According to r2SCAN+rVV10, InMe3 adsorbed on bare Cu(100) (coverage 0.99 per nm², reacted: split into InCH3 (on Cu) and 2 × CH3 (on Cu), 2 In-C bonds opened) has a q$_{Bader}$(adsorbate), summed over its original atoms of -0.36 e and a Φ(with adsorbate) − Φ(without adsorbate) of -0.65 eV. According to r2SCAN+rVV10, F2 adsorbed on Si(111), with one H on each top Si atom (coverage 0.87 per nm², reacted: split into 2 × F (on Si), 1 F-F bond opened) (remark: some Bader basins are ill defined) has a q$_{Bader}$(adsorbate), summed over its original atoms of -1.76 e. According to r2SCAN+rVV10, HCl on clean Pd(111) (coverage 0.95 per nm², reacted: split into Cl (on Pd) and H (on Pd), 1 Cl-H bond opened) has a q$_{Bader}$(adsorbate), summed over its original atoms of -0.50 e and a Φ(with adsorbate) − Φ(without adsorbate) of 0.09 eV. At the r2SCAN+rVV10 level, GeH$_4$ on p(2×2)-O/Ru(0001), 0.25 ML O in hcp hollows (coverage 0.99 per nm², reacted: split into GeH3 (on Ru) and H (on Ru), 1 Ge-H bond opened) shows a q$_{Bader}$(adsorbate), summed over its original atoms of -0.11 e and a Φ(with adsorbate) − Φ(without adsorbate) of -0.23 eV. At the r2SCAN+rVV10 level, HF adsorbed on hydroxylated tetragonal SrTiO$_3$(001), SrO-terminated, with 3.3 OH bridging two Sr and 3.3 lattice OH per nm² (coverage 0.83 per nm², reacted: split into F (on Sr) and H (on O), 1 F-H bond opened) (remark: the real surface's reconstruction is left out; the surface is metastable, as it has a lower form) shows a q$_{Bader}$(adsorbate), summed over its original atoms of -0.22 e and a VL shift upon adsorption of 0.47 eV. At the r2SCAN+rVV10 level, PH$_3$ on clean Ta(110) (coverage 0.81 per nm², reacted: split into P (on Ta) and 3 × H (on Ta), 3 P-H bonds opened) shows a q$_{Bader}$(adsorbate), summed over its original atoms of -2.84 e and a Φ(with adsorbate) − Φ(without adsorbate) of -0.01 eV. At the r2SCAN+rVV10 level, adsorption structure of WF$_6$ on bare, non-hydroxylated β-Si$_3$N$_4$(0001) (coverage 0.67 per nm², reacted: split into WF4 (on N and Si) and 2 × F (on Si), 2 W-F bonds opened) (remark: the surface is metastable, as it has a lower form) shows a q$_{Bader}$(adsorbate), summed over its original atoms of -1.29 e and a VL shift upon adsorption of -0.35 eV. At the r2SCAN+rVV10 level, Cl$_2$ on clean NiAl(110) (coverage 1.08 per nm², reacted: split into 2 × Cl (on Al and Ni), 1 Cl-Cl bond opened) shows a q$_{Bader}$(adsorbate), summed over its original atoms of -1.56 e and a Φ(with adsorbate) − Φ(without adsorbate) of -0.03 eV.